Calculated properties

perovskite cell of 4 SrTiO<sub>3</sub> units with 1 of its strontium atoms replaced by cadmium, stress-free, space group Cm, pseudocubic axes a ≤ b ≤ c by PBEsol on r²SCAN+rVV10 geometries (remark: not checked against measurements) -> mean Born effective charge Z*<sub>aa</sub> of Cd 2.43 e, mean Cd BEC along b 2.81 e, average dynamical effective charge of cadmium in the c direction 2.57 e, mean Born effective charge Z*<sub>aa</sub> of Sr 2.52 e, mean Sr BEC along b 2.52 e, average dynamical effective charge of strontium in the c direction 2.54 e
CdTiO<sub>3</sub> crystallized in a perovskite lattice, stress-free, space group Pna21, pseudocubic axes a ≤ b ≤ c by PBEsol on r²SCAN+rVV10 geometries (remark: not checked against measurements) -> mean Born effective charge Z*<sub>aa</sub> of Cd 2.59 e, mean Cd BEC along b 2.59 e, average dynamical effective charge of cadmium in the c direction 2.63 e, mean Born effective charge Z*<sub>aa</sub> of Ti 6.94 e, mean Ti BEC along b 6.94 e, average dynamical effective charge of titanium in the c direction 6.62 e